Compound & Symmetry & Functional & Cell volume per atom [A^3/atom] \\
\hline
YHfGe2N5 & P3m1 & DFT-r2SCAN & 12.1 \\